## gas-phase reaction SiH3(NHEt) → SiH3(NH2) + C2H4
transition-state theory on CCSD(T)//PBE0-D3(BJ) results
remark: not checked against measurements
log10 of the high-pressure rate constant in s⁻¹ (200 °C): -20.0
log10 of the high-pressure rate constant in s⁻¹ (300 °C): -14.2
log10 of the high-pressure rate constant in s⁻¹ (400 °C): -10.0

## gas-phase reaction VO(NMe2)3 → V(O)H(NMe2)2 + MeN=CH2
transition-state theory on ωB97M(2)//PBE0-D3(BJ) results
remark: not checked against measurements
log10 of the high-pressure rate constant in s⁻¹ (200 °C): -10.0
log10 of the high-pressure rate constant in s⁻¹ (300 °C): -5.9
log10 of the high-pressure rate constant in s⁻¹ (400 °C): -3.0

## the gas-phase reaction ZnH(NEt2) → Zn + HNEt2
transition-state theory on ωB97M(2)//PBE0-D3(BJ) results
remark: not checked against measurements
log10 of the high-pressure rate constant in s⁻¹ (200 °C): -16.4
log10 of the high-pressure rate constant in s⁻¹ (300 °C): -11.1
log10 of the high-pressure rate constant in s⁻¹ (400 °C): -7.4

## gas-phase reaction AlMe2(O2CH) → AlHMe2 + CO2
transition-state theory on r2SCAN-D4//PBE0-D3(BJ) results
remark: not checked against measurements; the saddle lies below the separated products
log10 of the high-pressure rate constant in s⁻¹ (200 °C): -5.5
log10 of the high-pressure rate constant in s⁻¹ (300 °C): -2.1
log10 of the high-pressure rate constant in s⁻¹ (400 °C): 0.3

## gas-phase reaction GaH2Et → GaH + C2H6
transition-state theory on r2SCAN-D4//PBE0-D3(BJ) results
remark: not checked against measurements
log10 of the high-pressure rate constant in s⁻¹ (200 °C): -9.6
log10 of the high-pressure rate constant in s⁻¹ (300 °C): -5.7
log10 of the high-pressure rate constant in s⁻¹ (400 °C): -2.9

## gas-phase reaction P(NEt2)3 → P(NHEt)(NEt2)2 + C2H4
transition-state theory on ωB97M(2)//PBE0-D3(BJ) results
remark: not checked against measurements
log10 of the high-pressure rate constant in s⁻¹ (200 °C): -18.6
log10 of the high-pressure rate constant in s⁻¹ (300 °C): -13.0
log10 of the high-pressure rate constant in s⁻¹ (400 °C): -9.0

## gas-phase reaction TaF4(OiPr) → TaHF4 + Me2CO
transition-state theory on PBE0-D3(BJ)//ωB97M-V results
remark: not checked against measurements; the saddle lies below the separated products
log10 of the high-pressure rate constant in s⁻¹ (200 °C): -6.4
log10 of the high-pressure rate constant in s⁻¹ (300 °C): -3.1
log10 of the high-pressure rate constant in s⁻¹ (400 °C): -0.7

## the gas-phase reaction PH2(NCO) → PH + HNCO
transition-state theory on PBE0-D3(BJ) results
remark: not checked against measurements; the products need a change of spin
log10 of the high-pressure rate constant in s⁻¹ (200 °C): -15.2
log10 of the high-pressure rate constant in s⁻¹ (300 °C): -10.1
log10 of the high-pressure rate constant in s⁻¹ (400 °C): -6.6

## gas-phase reaction AlH2(NHtBu) → AlH + tBuNH2
transition-state theory on ωB97M(2)//PBE0-D3(BJ) results
remark: not checked against measurements
log10 of the high-pressure rate constant in s⁻¹ (200 °C): -18.5
log10 of the high-pressure rate constant in s⁻¹ (300 °C): -12.9
log10 of the high-pressure rate constant in s⁻¹ (400 °C): -9.0

## gas-phase reaction Mo(OEt)5 → MoH(OEt)4 + MeCHO
transition-state theory on r2SCAN-D4//PBE0-D3(BJ) results
remark: not checked against measurements; the saddle lies below the separated products
log10 of the high-pressure rate constant in s⁻¹ (200 °C): -6.2
log10 of the high-pressure rate constant in s⁻¹ (300 °C): -2.7
log10 of the high-pressure rate constant in s⁻¹ (400 °C): -0.3

## gas-phase reaction SnMe3(NHEt) → SnMe3(NH2) + C2H4
transition-state theory on CCSD(T)//PBE0-D3(BJ) results
remark: not checked against measurements
log10 of the high-pressure rate constant in s⁻¹ (200 °C): -15.5
log10 of the high-pressure rate constant in s⁻¹ (300 °C): -10.4
log10 of the high-pressure rate constant in s⁻¹ (400 °C): -6.9

## gas-phase reaction Cd(OtBu)2 → Cd(OH)(OtBu) + Me2C=CH2
transition-state theory on ωB97M-V//PBE0-D3(BJ) results
remark: not checked against measurements
log10 of the high-pressure rate constant in s⁻¹ (200 °C): -13.5
log10 of the high-pressure rate constant in s⁻¹ (300 °C): -8.6
log10 of the high-pressure rate constant in s⁻¹ (400 °C): -5.2

## gas-phase reaction SnMe3(tBu) → SnHMe3 + Me2C=CH2
transition-state theory on ωB97M-V//PBE0-D3(BJ) results
remark: not checked against measurements
log10 of the high-pressure rate constant in s⁻¹ (200 °C): -23.4
log10 of the high-pressure rate constant in s⁻¹ (300 °C): -16.9
log10 of the high-pressure rate constant in s⁻¹ (400 °C): -12.3

## the gas-phase reaction HfCl3(NEtMe) → HfCl3(NHMe) + C2H4
transition-state theory on PBE0-D3(BJ) results
remark: not checked against measurements
log10 of the high-pressure rate constant in s⁻¹ (200 °C): -22.1
log10 of the high-pressure rate constant in s⁻¹ (300 °C): -15.9
log10 of the high-pressure rate constant in s⁻¹ (400 °C): -11.6

## gas-phase reaction Y(OMe)3 → YH(OMe)2 + HCHO
transition-state theory on ωB97M-V//PBE0-D3(BJ) results
remark: not checked against measurements; the saddle lies below the separated products
log10 of the high-pressure rate constant in s⁻¹ (200 °C): -11.0
log10 of the high-pressure rate constant in s⁻¹ (300 °C): -5.9
log10 of the high-pressure rate constant in s⁻¹ (400 °C): -2.4

## gas-phase reaction Zn(nPr)Cl → ZnHCl + propene
transition-state theory on PBE0-D3(BJ) results
remark: not checked against measurements
log10 of the high-pressure rate constant in s⁻¹ (200 °C): -9.8
log10 of the high-pressure rate constant in s⁻¹ (300 °C): -5.7
log10 of the high-pressure rate constant in s⁻¹ (400 °C): -2.9

## gas-phase reaction Sc(vinyl)3 → ScH(vinyl)2 + C2H2
transition-state theory on PBE0-D3(BJ) results
remark: not checked against measurements; the saddle lies below the separated products
log10 of the high-pressure rate constant in s⁻¹ (200 °C): -6.2
log10 of the high-pressure rate constant in s⁻¹ (300 °C): -2.1
log10 of the high-pressure rate constant in s⁻¹ (400 °C): 0.8

## gas-phase reaction TaHF4 → TaF3 + HF
transition-state theory on CCSD(T)//PBE0-D3(BJ) results
remark: not checked against measurements; the saddle lies below the separated products
log10 of the high-pressure rate constant in s⁻¹ (200 °C): -16.3
log10 of the high-pressure rate constant in s⁻¹ (300 °C): -11.0
log10 of the high-pressure rate constant in s⁻¹ (400 °C): -7.3

## gas-phase reaction BiH2(iBu) → BiH + isobutane
transition-state theory on ωB97M(2)//PBE0-D3(BJ) results
remark: not checked against measurements; the products need a change of spin
log10 of the high-pressure rate constant in s⁻¹ (200 °C): -2.9
log10 of the high-pressure rate constant in s⁻¹ (300 °C): -0.1
log10 of the high-pressure rate constant in s⁻¹ (400 °C): 2.0

## gas-phase reaction CoHBr → Co + HBr
transition-state theory on r2SCAN-D4//PBE0-D3(BJ) results
remark: not checked against measurements; the saddle lies below the separated products
log10 of the high-pressure rate constant in s⁻¹ (200 °C): -9.9
log10 of the high-pressure rate constant in s⁻¹ (300 °C): -5.5
log10 of the high-pressure rate constant in s⁻¹ (400 °C): -2.5

## the gas-phase reaction AlH2(NHMe) → AlH3 + HN=CH2
transition-state theory on r2SCAN-D4//PBE0-D3(BJ) results
remark: not checked against measurements; the saddle lies below the separated products
log10 of the high-pressure rate constant in s⁻¹ (200 °C): -6.3
log10 of the high-pressure rate constant in s⁻¹ (300 °C): -2.2
log10 of the high-pressure rate constant in s⁻¹ (400 °C): 0.6

## gas-phase reaction GeMe3(NEt2) → GeHMe3 + EtN=CHMe
transition-state theory on ωB97M-V//PBE0-D3(BJ) results
remark: not checked against measurements
log10 of the high-pressure rate constant in s⁻¹ (200 °C): -21.5
log10 of the high-pressure rate constant in s⁻¹ (300 °C): -15.4
log10 of the high-pressure rate constant in s⁻¹ (400 °C): -11.1

## gas-phase reaction ZnEt2 → ZnHEt + C2H4
transition-state theory on ωB97M-V//PBE0-D3(BJ) results
remark: not checked against measurements
log10 of the high-pressure rate constant in s⁻¹ (200 °C): -8.6
log10 of the high-pressure rate constant in s⁻¹ (300 °C): -4.9
log10 of the high-pressure rate constant in s⁻¹ (400 °C): -2.2

## gas-phase reaction SiCl3(NHiPr) → SiHCl3 + HN=CMe2
transition-state theory on r2SCAN-D4//PBE0-D3(BJ) results
remark: not checked against measurements
log10 of the high-pressure rate constant in s⁻¹ (200 °C): -16.3
log10 of the high-pressure rate constant in s⁻¹ (300 °C): -11.2
log10 of the high-pressure rate constant in s⁻¹ (400 °C): -7.6